Computed values

formula, space group, method, remark, result
C7H5AlCl2O2, P-1, r²SCAN+rVV10, -, 3p orbital population per Al atom (occupied states) 0.8; mean energy of the filled aluminum 3p states measured from the valence band edge -4.17 eV; 1s orbital population per H atom (occupied states) 0.7; mean energy of the filled hydrogen 1s states measured from the valence band edge -4.93 eV; 2p orbital population per C atom (occupied states) 2.7; mean energy of the filled carbon 2p states measured from the valence band edge -4.18 eV
MgIr₃Si₇, R3̄c, DFT-r2SCAN, -, N(EF) with SOC 0.28 per eV per atom; E_coh (SOC) 5.38 eV per atom
Fe₂Ni₂Cu, C2/m, DFT-r2SCAN, "metallic, and in good metals electrons carry most of the heat", B/G 2.76; longitudinal wave speed cL 5.65 km/s; speed of sound (transverse waves) 2.79 km/s; average sound speed v_avg 3.13 km/s; Debye temp. 416 K; minimal lattice thermal conductivity (k_min) 1.2 W/(m K)
Na₂Sb₅O₃(SCN)₂F₉, P1̄, r²SCAN+rVV10, -, effective electron mass along a direction 12° from [010] 2.2 m_0; mn* at 16° to the bc-plane normal 5.7 m_0; electron effective mass at 16° from the c axis 23 m_0
Tl₃Cr₂ZrSe₆, C2/m, DFT-HSE06, -, theoretical energy band gap 0.0 eV
BaYAu, P4/nmm, DFT-r2SCAN, -, 5p orbital population per Ba atom (occupied states) 6.0; occupied Ba 5p band center relative to the Fermi level -14.25 eV; 4d orbital population per Y atom (occupied states) 2.3; occupied Y 4d band center relative to the Fermi level -1.68 eV; 5d orbital population per Au atom (occupied states) 9.6; occupied Au 5d band center relative to the Fermi level -4.96 eV
C12H16B2CaO6, P-1, r²SCAN+rVV10, -, theoretical direct band gap 4.41 eV
Y₆Pt₂In, Immm, DFT-r2SCAN, -, Fermi-level density of states 0.74 per eV per atom
LiPmSe2, R-3m, DFT-HSE06, 4f levels left out, theoretical direct band gap 3.24 eV
MgRuCuZn, Pmmm, DFT-r2SCAN, -, imaginary part of the dielectric constant due to interband transitions at 3 eV 15; imaginary part of the dielectric constant due to interband transitions at 5 eV 7.4
TaPd₄Pt₄, I4/mmm, DFT-r2SCAN, -, L* 82; colour parameter a* 2; b* value -2; chroma (C*ab) 3
Sr₄PbO₆, R3̄c, r²SCAN+SOC, -, VB spin splitting 0.00 meV; α (VB spin splitting) 0.00 eV Å; magnitude of the conduction-band spin splitting 0.00 meV; linear spin-splitting coefficient of the conduction band 0.00 eV Å